Calculated properties

When zinc blende ZnO with Cd on 50% of the cation sites (stress-free, one quasi-random Zn24Cd24O48 cell) is calculated with DFT-LDA (remark: not checked against measurements), the lattice constant a is 4.730 Å.

When the reaction O-[C3H9Si]* + MoO2Cl2 → O-MoOCl2(O[C3H9Si])* at a full inhibitor layer of hexamethyldisilazane (bound by SiMe3(NHSiMe3) + H* → SiC3H9* + SiC3H11N; 2.7 per nm²) on non-crystalline Al2O3 with 7.2 surface OH groups per square nanometer (lateral cell area: 1.11 nm²) is calculated with r²SCAN+rVV10 (remark: one patch of a glass that a learned potential made; the slab has a lower form), the Bader charge of the reacting Si atom at the transition state is 3.00 e and the Bader charge of the reacting Mo atom at the transition state is 2.58 e.

We ran PBE0-D3(BJ) on the gas-phase reaction RuBr2 → RuBr + Br (remark: spin-orbit coupling is treated only roughly) and found that its Ru-Br distance to the leaving ligand in the reactant is 2.371 Å, its total Wiberg-Mayer bond order to the leaving ligand is 0.84, its relaxed force constant of the bond that breaks is 208 N/m, its Bader charge on the leaving ligand in the reactant is -0.47 e and its electronic dissociation energy to unrelaxed fragments is 361 kJ/mol.

We ran ωB97M-V//r²SCAN+rVV10 on the reaction O-HfCl3* + H2O → O-HfCl2(OH)* + HCl (co-reactant's ligand exchange; following O-H* + HfCl4 → O-HfCl3* + HCl; the grafted Hf is bonded to two O and one OH of the surface) on hydroxylated m-ZrO2(-111) with 4.5 bridging OH groups per nm² (1.33 nm² slab cell) (remark: not checked against measurements) and found that its adsorption energy before reaction (negative if bound) is -1.39 eV, its reaction energy (from the separated reactants to the separated products) is 0.46 eV and its reaction energy (from the separated reactants to the separated products, at the best site found) is 0.07 eV.

We ran harmonic transition-state theory on r²SCAN+rVV10//rev-vdW-DF2 on MoO2F2* → MoOF2* + O* on Mo(110) precovered with 10.7 H/nm² (simulation cell of 1.12 nm² in the surface plane) (remark: the same calculation in rev-vdW-DF2 missed its lab check on clean surfaces' barriers; only an estimate, as no saddle converged; may be too fast, as any rise to the separated fragments isn't counted) and found that its log10 of the forward rate constant in s⁻¹ (200 °C) is 8.7, its log10 of the forward rate constant in s⁻¹ (300 °C) is 9.5, its log10 of the forward rate constant in s⁻¹ (400 °C) is 10.0 and its log10 of the reaction probability per collision from the gas (300 °C, if the layer doesn't block it) is 0.0.

We ran ωB97M-V//ωB97X-D3(BJ) on the gas-phase dissociative ionization e⁻ + Rh(PF3)4 → Rh(PF3)3 + PF3⁺ + 2 e⁻ (remark: not checked against measurements) and found that its thermochemical threshold energy at 0 K is 12.62 eV.

When P42/nmc tetragonal HfO2, In on 6.25% of cation sites, compensating O vacancies on 1.56% of O sites (0% biaxial strain relative to the polar phase's (111) plane, lowest-energy orientation for this phase, one Hf30In2O63 SQS cell) is calculated with DFT-LDA (remark: not checked against measurements; the tetragonal cell is distorted, and is tetragonal only on average), the mean optical permittivity is 5.14.

When the reaction CHCHCHC* + O* → CCHCHC* + OH* on the Ru(0001) surface is calculated with rev-vdW-DF2 (remark: this method missed its lab check), the activation barrier from the separately adsorbed reactants is 1.49 eV.